| compound | symmetry | method | density [g/cm³] | energy above competing phases [meV/atom] |
|---|---|---|---|---|
| Ba2MnF7 | C2/c | r2SCAN+U | 4.77 | 6 |